Computed values

Within transition-state theory on optB88-vdW//r²SCAN+rVV10, the reaction [C2H3O2]* + Hf(MeCp)2Me2 → Me* + [C2H3O2]Hf(MeCp)2Me (Hf(MeCp)2Me2 = dimethylbis(methylcyclopentadienyl)hafnium) at a full inhibitor layer of acetic acid (bound by AcOH + OH* → C2H3O2* + H2O; 3.4 per nm²) on amorphous SiO<sub>2</sub> film surface with an areal OH density of 4.1/nm² (lateral cell area 1.45 nm², under 10 Pa of gas) (remark: not checked against measurements; one patch of a glass that a learned potential made; the separated products may be too high; the slab has a lower form; with estimated vibrations) is found to have a Arrhenius activation energy of desorption of the gaseous product (250 °C) of 1.36 eV and a log10 of the rate constant of desorption of the gaseous product in s⁻¹ (250 °C) of 5.8. The reaction O-H* + Hf(NO3)4 → O-Hf(NO3)3* + HNO3 on amorphous TiO<sub>2</sub> film surface with an areal OH density of 4.1/nm² (lateral cell area 1.46 nm², under 10 Pa of gas) was studied in transition-state theory on r²SCAN+rVV10 (remark: not checked against measurements; one patch of a glass that a learned potential made), where its Arrhenius activation energy of desorption of the gaseous product (250 °C) equals 0.90 eV, its log10 of the prefactor of desorption of the gaseous product in s⁻¹ (250 °C) equals 18.2 and its log10 of the rate constant of desorption of the gaseous product in s⁻¹ (250 °C) equals 9.6.